Computed values

IrLaSr [P21/m], Pt on the Ir site (Pt_Ir), site fraction 1/8; vdW-DF-C09 (remark: doubtful: it includes the strain energy of another functional's geometry); energy of substitution -1.09 eV
Pt3SSe4Te [P3m1], Bi on the Se site (Bi_Se) (site 4 of 4), site fraction 1/16; DFT (r2SCAN) (remark: doubtful: it includes the strain energy of another functional's geometry); energy of substitution 0.32 eV
D019 InNi3, Co on the Ni site (Co_Ni), site fraction 1/18; SOGGA (remark: doubtful: it includes the strain energy of another functional's geometry); energy of substitution 0.43 eV
Cl6K2Mn [Fm-3m], Se on the Cl site (Se_Cl), site fraction 1/24; DFT (r2SCAN); energy of substitution 2.62 eV
AlInMgTe4 [I-4], Cd on the In site (Cd_In), site fraction 1/5; DFT (r2SCAN); energy of substitution 0.94 eV
InAu2Bi [Pmmn], Pb substituting for In, 1 in 8; SOGGA; energy of substitution 0.39 eV
In2NiPd9 [P4/mmm], Cu on the Pd site (Cu_Pd) (site 3 of 4), site fraction 1/18; MACE-MPA-0 (machine-learned potential); energy of substitution 0.14 eV
Br4F2Rb2Ta [C2/m], Te on the Br site (Te_Br) (site 2 of 2), site fraction 1/16; DFT (r2SCAN); energy of substitution 1.18 eV
AsCu3S4 [I-42m], N on the S site (N_S), site fraction 1/16; hybrid DFT (HSE06) (remark: doubtful: it includes the strain energy of another functional's geometry); energy of substitution 2.69 eV
ordered NbGa1.5Al1.5 [P-4m2], Ta on the Nb site (Ta_Nb), site fraction 1/8; DFT-PBEsol (remark: doubtful); energy of substitution 0.51 eV
Si5Sn2 [C2/m], P on the Si site (P_Si) (site 2 of 5), site fraction 1/30; DFT (r2SCAN); energy of substitution 0.48 eV
ordered ZnS0.375Se0.25Te0.375 [Pm], P on the Se site (P_Se) (site 2 of 2), site fraction 1/4; r2SCAN+rVV10; energy of substitution 1.70 eV